Calculated properties

compound  space group  method  calculated band gap [eV]
Cd₃MgSe₄  P4̄m2, No. 115  DFT-HSE06  1.9